{"formula": "MgHf2Zr2N5", "sg": "Cm", "xc": "GGA-PBEsol", "formation energy [eV/atom]": -1.85}